{"formula": "diamond (carbon)", "case": "C_i–Si_C center, charge +1, spin 1/2, about Cs symmetry, nucleus: C with 3 C at 1.52 to 1.53 Å and 1 Si at 1.76 Å, 4.04 Å from the atom with the most spin", "xc": "PBEsol on HSE06 geometries", "carbon-13 contact hyperfine coupling [MHz]": 20.9, "dipolar part of the ¹³C hyperfine interaction, (A∥ − A_iso)/2 [MHz]": 3.41, "N↑ − N↓ in the atom's Voronoi cell [electrons]": 0.026}
{"formula": "3C-silicon carbide", "case": "Ni_Si center, 3C polytype, charge 0, spin 1, about Cs symmetry, nucleus: C with 4 Si at 1.88 to 1.89 Å, 4.76 Å from the atom with the most spin, mean of 2 alike", "xc": "DD-PBE0 on HSE06 geometries", "carbon-13 contact hyperfine coupling [MHz]": 5.12, "dipolar part of the ¹³C hyperfine interaction, (A∥ − A_iso)/2 [MHz]": 1.11, "N↑ − N↓ in the atom's Voronoi cell [electrons]": 0.019}
{"formula": "α-Al2O3", "sg": "R-3c", "case": "C on O's site next to Y on Al's site, charge -1, spin 1/2, about C1 symmetry, nucleus: C with 3 Al at 1.89 to 1.96 Å and 1 Y at 2.20 Å, part of the defect and with the most spin", "xc": "PBEsol on HSE06 geometries", "carbon-13 contact hyperfine coupling [MHz]": 42.2, "dipolar part of the ¹³C hyperfine interaction, (A∥ − A_iso)/2 [MHz]": 62.8, "N↑ − N↓ in the atom's Voronoi cell [electrons]": 0.720}
{"formula": "wurtzite aluminum nitride", "case": "C_N–C_N center, charge -1, spin 1/2, about Cs symmetry, nucleus: C with 4 Al at 1.91 to 1.97 Å, part of the defect and with the most spin", "xc": "DD-PBE0 on HSE06 geometries", "carbon-13 contact hyperfine coupling [MHz]": 36.2, "dipolar part of the ¹³C hyperfine interaction, (A∥ − A_iso)/2 [MHz]": 36.5, "N↑ − N↓ in the atom's Voronoi cell [electrons]": 0.384}